formula  method  FLP factor S
aluminum on (110)-oriented GaP capped with 1 atomic layers of silicon  PBEsol line-up and work functions (HSE06 valence edge cancels)  0.097
Au contact to InP(110) with 1 monolayers of interfacial MgS  PBEsol line-up and work functions (HSE06 valence edge cancels)  0.49